[r²SCAN+rVV10] Pd8HfO40Se15 in P1: density = 5.32 g/cm3, energy relative to competing phases = 41 meV atom⁻¹, cohesive energy per atom = 3.91 eV atom⁻¹
[r2SCAN] D019 Mg0.25Cd0.75: density = 7.14 g/cm3, energy relative to competing phases = -4 meV atom⁻¹, cohesive energy per atom = 1.29 eV atom⁻¹, N(E_F) = 0.28 per eV per atom